DFT results

Within r2SCAN+rVV10, CuVO(SeO$_{3}$)$_{2}$ (No. 14) is found to have a mean electron effective mass of 13.00 m_e. Ca$_{3}$ZnCoO$_{6}$ (calcium zinc cobalt oxide) (No. 15) was studied in r2SCAN+U, where its mean electron effective mass equals 11.00 m_e. Li$_{2}$MnIrO$_{6}$ (lithium manganese iridium oxide) (No. 5) was studied in r2SCAN+U, where its mean electron effective mass equals 10.00 m_e. Within r2SCAN+U, K3Cr(AsO4)2 (P-3m1) is found to have a mean electron effective mass of 2.40 m_e. Within r²SCAN, K4PaNp3O12 (C2/m) is found to have a mean electron effective mass of 7.00 m_e. Na$_{6}$SrI$_{8}$ (sodium strontium iodide) (No. 225) was studied in r2SCAN+rVV10, where its mean electron effective mass equals 0.29 m_e. Within r²SCAN, Cs$_{3}$AuF$_{6}$ (cesium gold fluoride) (No. 128) is found to have a mean electron effective mass of 1.90 m_e. LN-type ZnTiO$_{3}$ was studied in r²SCAN, where its mean electron effective mass equals 3.00 m_e. hexagonal LiZnSb (No. 186) was studied in r²SCAN, where its mean electron effective mass equals 0.29 m_e. Within r²SCAN, CsLiSi$_{2}$O$_{5}$ (No. 4) is found to have a mean electron effective mass of 0.48 m_e. Within r²SCAN, DyYCu$_{2}$O$_{2}$Se$_{2}$ (No. 99) is found to have a mean electron effective mass of 0.29 m_e. Within r²SCAN, AgCrSnSe$_{3}$ (silver chromium tin selenide) (No. 63) is found to have a mean electron effective mass of 2.00 m_e. Within r2SCAN+U+rVV10, Na2MnSnI6 (R3) is found to have a mean electron effective mass of 1.50 m_e. Within r2SCAN+rVV10, (N2H6)Cl2 (Pa-3) is found to have a mean electron effective mass of 0.73 m_e. Within r2SCAN+rVV10, GeSb$_{2}$Te$_{4}$ (No. 160) is found to have a mean electron effective mass of 0.31 m_e. K2TiSe3 (C2/c) was studied in r2SCAN+rVV10, where its mean electron effective mass equals 1.30 m_e.